DFT results

amorphous InGaZnO₄ (a-InGaZnO₄), Zn atom (with a share of the trapped electrons; neighbours O at 2.03, 2.04 and 2.13 Å; nearest metal Ga at 2.56 Å; 1.8 Å from the defect) at an O vacancy (charge 0; the missing O was bonded to 1 In, 1 Ga and 1 Zn; nearest metals Ga at 1.7 Å, Zn at 1.8 Å, In at 2.4 Å, Zn at 3.2 Å and In at 3.4 Å) by r2SCAN ΔSCF (remark: not checked against measurements; a learned potential made the glass) → core-level Zn 2p binding-energy shift (relative to its element's mean in the defect-free film) -0.14 eV
amorphous In-Ga-Zn oxide (In:Ga:Zn = 2:2:1), Zn atom (with a share of the trapped electrons; neighbours O at 1.92, 1.96 and 2.33 Å; nearest metal In at 2.61 Å; 2.41 Å from the defect) at interstitial H (charge -1; as a hydroxyl; nearest metals Zn at 2.4 Å, In at 2.7 Å, In at 2.8 Å, Ga at 2.9 Å and In at 3.1 Å) by HSE06 ΔSCF on r2SCAN geometries (remark: not checked against measurements; a learned potential made the glass; metals trap two of the electrons, and in HSE06 such forms are almost never as stable as charge +1; without the cell's charged background, about 0.2 eV higher per unit of positive charge) → core-level Zn 2p binding-energy shift (relative to its element's mean in the defect-free film) -0.31 eV
amorphous mixed oxide of indium, gallium and zinc in the atomic proportions 1:1:4, Zn atom (with a share of the trapped electrons; neighbours O at 1.95, 2.00 and 2.06 Å; nearest metal In at 2.68 Å; 2.48 Å from the defect) at interstitial H (charge -1; as a hydroxyl; nearest metals Ga at 2.4 Å, Zn at 2.5 Å, Zn at 2.6 Å, Ga at 2.8 Å and Ga at 3.0 Å) by LAK ΔSCF on r2SCAN geometries (remark: not checked against measurements; a learned potential made the glass; it may ionize in a larger cell; metals trap two of the electrons, and in HSE06 such forms are almost never as stable as charge +1; without the cell's charged background, about 0.2 eV higher per unit of positive charge) → core-level Zn 2p binding-energy shift (relative to its element's mean in the defect-free film) 0.24 eV
amorphous In-Zn oxide (In:Zn = 1:1), Zn atom (neighbours O at 1.91, 1.93 and 2.04 Å; H at 1.70 Å; nearest metal Zn at 2.97 Å; 1.7 Å from the defect) at an O vacancy holding two H (charge +2; as one H on metal and a hydroxyl; the missing O was bonded to 3 In and 1 Zn; nearest metals Zn at 1.9 Å, In at 2.2 Å, In at 2.2 Å, In at 2.7 Å and Zn at 3.3 Å) by HSE06 ΔSCF on r2SCAN geometries (remark: not checked against measurements; a learned potential made the glass; the structure isn't a minimum in HSE06; without the cell's charged background, about 0.2 eV higher per unit of positive charge) → core-level Zn 2p binding-energy shift (relative to its element's mean in the defect-free film) 0.47 eV
amorphous In-Ga-Zn oxide (In:Ga:Zn = 5:1:6), Zn atom (neighbours O at 1.90, 1.93 and 1.93 Å; H at 1.71 Å; nearest metal In at 2.95 Å; 1.71 Å from the defect) at an O vacancy holding one H (charge -1; as H on metal; the missing O was bonded to 2 In and 2 Zn; nearest metals Zn at 1.9 Å, In at 2.1 Å, In at 2.1 Å, Zn at 2.5 Å and In at 3.2 Å) by LAK ΔSCF on r2SCAN geometries (remark: not checked against measurements; a learned potential made the glass; it may ionize in a larger cell; metals trap two of the electrons, and in HSE06 such forms are almost never as stable as charge +1; without the cell's charged background, about 0.2 eV higher per unit of positive charge) → core-level Zn 2p binding-energy shift (relative to its element's mean in the defect-free film) 0.28 eV
wurtzite ZnO [P63mc], vacancy of O next to a vacancy of Zn, charge 0, atom: Zn with 3 O at 1.89 to 1.90 Å, 2.4 Å from the defect by PBEsol ΔSCF on r2SCAN geometries (remark: such values missed their lab check, which had only other elements) → core-level Zn 2p binding-energy shift (relative to the perfect crystal) 0.99 eV
amorphous In-Ga-Zn oxide (In:Ga:Zn = 1:1:2), Zn atom (neighbours O at 2.00, 2.07, 2.09 and 2.15 Å; H at 1.66 Å; nearest metal Zn at 2.85 Å; 1.66 Å from the defect) at interstitial H (charge -1; as H on metal; nearest metals Zn at 1.7 Å, Zn at 1.7 Å, Ga at 2.5 Å, Zn at 3.0 Å and Ga at 3.2 Å) by LAK ΔSCF on r2SCAN geometries (remark: not checked against measurements; a learned potential made the glass; usually not the lowest form at this charge; without the cell's charged background, about 0.2 eV higher per unit of positive charge) → core-level Zn 2p binding-energy shift (relative to its element's mean in the defect-free film) -0.09 eV
amorphous In-Zn oxide (In:Zn = 1:5), Zn atom (with a share of the trapped electrons; neighbours O at 1.95 and 2.00 Å; nearest metal Zn at 2.42 Å; 1.94 Å from the defect) at an O vacancy holding one H (charge -1; as H on metal; the missing O was bonded to 4 Zn; nearest metals Zn at 1.8 Å, Zn at 1.9 Å, Zn at 2.2 Å, Zn at 2.8 Å and Zn at 3.4 Å) by HSE06 ΔSCF on r2SCAN geometries (remark: not checked against measurements; a learned potential made the glass; it may ionize in a larger cell; metals trap two of the electrons, and in HSE06 such forms are almost never as stable as charge +1; without the cell's charged background, about 0.2 eV higher per unit of positive charge) → core-level Zn 2p binding-energy shift (relative to its element's mean in the defect-free film) 0.54 eV
non-crystalline Ga-Zn oxide of metal composition Ga:Zn = 1:5, Zn atom (neighbours O at 1.86, 1.91 and 1.91 Å; nearest metal Zn at 2.80 Å; 2.41 Å from the defect) at an O vacancy (charge +2; the missing O was bonded to 4 Zn; nearest metals Zn at 1.9 Å, Zn at 2.4 Å, Zn at 2.7 Å, Zn at 2.8 Å and Ga at 3.1 Å) by LAK ΔSCF on r2SCAN geometries (remark: not checked against measurements; a learned potential made the glass; includes a lasting rearrangement of the glass; without the cell's charged background, about 0.2 eV higher per unit of positive charge) → core-level Zn 2p binding-energy shift (relative to its element's mean in the defect-free film) 0.92 eV
amorphous mixed oxide of indium, gallium and zinc in the atomic proportions 4:2:3, Zn atom (neighbours O at 1.95, 1.96, 1.97 and 2.07 Å; nearest metal Zn at 2.93 Å; 2.36 Å from the defect) at an O vacancy (charge +2; the missing O was bonded to 2 In and 2 Zn; nearest metals In at 2.2 Å, Zn at 2.3 Å, Zn at 2.4 Å, In at 2.5 Å and In at 3.4 Å) by HSE06 ΔSCF on r2SCAN geometries (remark: not checked against measurements; a learned potential made the glass; without the cell's charged background, about 0.2 eV higher per unit of positive charge) → core-level Zn 2p binding-energy shift (relative to its element's mean in the defect-free film) 0.34 eV
a-Al₂O₃/a-InGaZn₄O₇ stack, Zn atom (bonded to 3 O at 1.86 to 1.92 Å; 1.8 Å from the defect's centre; at the interface) at an O vacancy with added 2 H (charge +4; 0.3 Å into the amorphous InGaZn4O7 from the interface) in a stack by r2SCAN ΔSCF on HSE06 geometries (remark: atoms' shifts narrowly missed their lab check; one small model of the interface; includes a wider rearrangement of the stack; atoms move off their sites; the passivant doesn't stay bonded at the defect) → core-level Zn 2p binding-energy shift (relative to the same atom without the defect) 1.48 eV
amorphous In-Ga-Zn oxide (In:Ga:Zn = 2:1:1), Zn atom (neighbours O at 1.89, 1.93 and 2.08 Å; H at 1.72 Å; nearest metal In at 2.93 Å; 1.72 Å from the defect) at an O vacancy holding two H (charge +2; as one H on metal and a hydroxyl; the missing O was bonded to 3 In and 1 Zn; nearest metals Zn at 1.8 Å, In at 2.1 Å, In at 2.4 Å, In at 2.4 Å and Ga at 3.8 Å) by LAK ΔSCF on r2SCAN geometries (remark: not checked against measurements; a learned potential made the glass; without the cell's charged background, about 0.2 eV higher per unit of positive charge) → core-level Zn 2p binding-energy shift (relative to its element's mean in the defect-free film) 0.39 eV
amorphous mixed oxide of indium, gallium and zinc in the atomic proportions 1:2:1, Zn atom (with a share of the trapped electrons; neighbours O at 1.94, 1.96 and 2.12 Å; nearest metal In at 2.57 Å; 2.65 Å from the defect) at interstitial H (charge -1; as a hydroxyl; nearest metals Ga at 2.5 Å, Ga at 2.6 Å, Zn at 2.6 Å, In at 2.8 Å and Ga at 2.8 Å) by HSE06 ΔSCF on r2SCAN geometries (remark: not checked against measurements; a learned potential made the glass; it may ionize in a larger cell; metals trap two of the electrons, and in HSE06 such forms are almost never as stable as charge +1; without the cell's charged background, about 0.2 eV higher per unit of positive charge) → core-level Zn 2p binding-energy shift (relative to its element's mean in the defect-free film) -0.72 eV
amorphous In-Ga-Zn oxide (In:Ga:Zn = 1:3:6), Zn atom (neighbours O at 2.01, 2.04, 2.05 and 2.33 Å; H at 1.64 Å; nearest metal Zn at 2.67 Å; 1.64 Å from the defect) at interstitial H (charge -1; as H on metal; nearest metals Zn at 1.6 Å, Zn at 1.7 Å, Zn at 2.7 Å, Zn at 3.0 Å and Zn at 3.0 Å) by r2SCAN ΔSCF (remark: not checked against measurements; a learned potential made the glass; usually not the lowest form at this charge; without the cell's charged background, about 0.2 eV higher per unit of positive charge) → core-level Zn 2p binding-energy shift (relative to its element's mean in the defect-free film) 0.38 eV
amorphous In-Zn oxide (In:Zn = 1:3), Zn atom (neighbours O at 1.91, 1.94 and 2.05 Å; nearest metal Zn at 2.74 Å; 3.91 Å from the defect) at interstitial H (charge +1; as a hydroxyl; nearest metals Zn at 2.3 Å, Zn at 2.4 Å, Zn at 2.5 Å, Zn at 2.6 Å and Zn at 2.7 Å) by HSE06 ΔSCF on r2SCAN geometries (remark: not checked against measurements; a learned potential made the glass; without the cell's charged background, about 0.2 eV higher per unit of positive charge) → core-level Zn 2p binding-energy shift (relative to its element's mean in the defect-free film) 1.02 eV
amorphous In-Ga-Zn oxide (In:Ga:Zn = 5:1:3), Zn atom (with a share of the trapped electrons; neighbours O at 1.97, 2.02 and 2.04 Å; nearest metal Zn at 2.51 Å; 1.67 Å from the defect) at an O vacancy (charge 0; the missing O was bonded to 2 In and 2 Zn; nearest metals Zn at 1.7 Å, Zn at 1.8 Å, In at 2.4 Å, In at 2.7 Å and Zn at 2.7 Å) by r2SCAN ΔSCF (remark: not checked against measurements; a learned potential made the glass) → core-level Zn 2p binding-energy shift (relative to its element's mean in the defect-free film) 0.08 eV
cassiterite (tin dioxide), antimony incorporated on the tin sublattice complexed with zinc incorporated on the tin sublattice, charge -1, atom: Zn with 6 O at 2.07 to 2.18 Å, part of the defect by HSE06 ΔSCF on r2SCAN geometries (remark: such values missed their lab check, which had only other elements) → core-level Zn 2p binding-energy shift (relative to Zn on Sn's site at charge -2) 0.56 eV
diamond cubic Si [Fd-3m], Sn on Si's site next to Zn on Si's site, charge -2, atom: Zn with 3 Si at 2.31 to 2.32 Å and 1 Sn at 2.52 Å, part of the defect by HSE06 ΔSCF on r2SCAN geometries (remark: such values missed their lab check, which had only other elements; one k-point can split like atoms by about 0.3 eV) → core-level Zn 2p binding-energy shift (relative to Zn on Si's site at charge -2) 0.05 eV
non-crystalline Ga-Zn oxide of metal composition Ga:Zn = 1:2, Zn atom (neighbours O at 2.00, 2.03 and 2.03 Å; H at 1.60 Å; nearest metal Zn at 2.79 Å; 1.6 Å from the defect) at interstitial H (charge -1; as H on metal; nearest metals Zn at 1.6 Å, Zn at 1.8 Å, Zn at 2.8 Å, Zn at 3.2 Å and Ga at 3.3 Å) by r2SCAN ΔSCF (remark: not checked against measurements; a learned potential made the glass; usually not the lowest form at this charge; includes a lasting rearrangement of the glass; without the cell's charged background, about 0.2 eV higher per unit of positive charge) → core-level Zn 2p binding-energy shift (relative to its element's mean in the defect-free film) 0.50 eV
amorphous Al2O3 on amorphous In3GaZn2O8, Zn atom (bonded to 2 O at 1.92 to 2.04 Å and 1 In at 2.60 Å; 1.5 Å from the defect's centre; 2.5 Å into the amorphous In3GaZn2O8 from the interface) at an O vacancy (charge 0; 2.8 Å into the amorphous In3GaZn2O8 from the interface) in a stack by r2SCAN ΔSCF on HSE06 geometries (remark: atoms' shifts narrowly missed their lab check; one small model of the interface; includes a wider rearrangement of the stack) → core-level Zn 2p binding-energy shift (relative to the mean line inside the amorphous In3GaZn2O8 without the defect) 0.03 eV
amorphous HfO2 on amorphous InGaZnO4, Zn atom (bonded to 5 O at 1.96 to 2.27 Å; 2.7 Å from the defect's centre; 0.3 Å into the amorphous InGaZnO4 from the interface) at an O vacancy with added H (charge +3; 0.2 Å into the amorphous InGaZnO4 from the interface) in a stack by PBEsol ΔSCF on HSE06 geometries (remark: atoms' shifts narrowly missed their lab check; one small model of the interface; includes a wider rearrangement of the stack; atoms move off their sites; the passivant doesn't stay bonded at the defect) → core-level Zn 2p binding-energy shift (relative to the same atom without the defect) 0.17 eV, initial-state part of the Zn 2p shift (relative to the same atom without the defect) 0.23 eV, final-state (screening) part of the Zn 2p shift (relative to the same atom without the defect) -0.06 eV
amorphous SiO2 on amorphous InGaZnO4 (model 2), Zn atom (bonded to 4 O at 1.94 to 2.19 Å; 5.4 Å into the amorphous InGaZnO4 from the interface) in a stack by HSE06 ΔSCF (remark: atoms' shifts narrowly missed their lab check; one small model of the interface) → core-level Zn 2p binding-energy shift (relative to the mean line inside the amorphous InGaZnO4) 0.70 eV
amorphous mixed oxide of indium, gallium and zinc in the atomic proportions 3:1:2, Zn atom (neighbours O at 1.94, 1.96, 2.03, 2.18 and 2.48 Å; nearest metal In at 3.03 Å), non-defective cell, melt-quench realization 4 by LAK ΔSCF on r2SCAN geometries (remark: not checked against measurements; a learned potential made the glass) → core-level Zn 2p binding-energy shift (relative to its element's mean in the defect-free film) -0.12 eV
amorphous Ga-Zn oxide (Ga:Zn = 1:1), Zn atom (neighbours O at 1.93, 2.00 and 2.03 Å; H at 1.60 Å; nearest metal Ga at 2.90 Å; 1.6 Å from the defect) at interstitial H (charge -1; as H on metal; nearest metals Zn at 1.6 Å, Zn at 1.9 Å, Ga at 2.2 Å, Ga at 3.0 Å and Ga at 3.1 Å) by HSE06 ΔSCF on r2SCAN geometries (remark: not checked against measurements; a learned potential made the glass; usually not the lowest form at this charge; without the cell's charged background, about 0.2 eV higher per unit of positive charge) → core-level Zn 2p binding-energy shift (relative to its element's mean in the defect-free film) -0.01 eV